Computed values

Q: What does r2SCAN+U give for LiBa₄MnWTeO₁₂ (R3m)?
A: The volume is 14.0 Å³ per atom.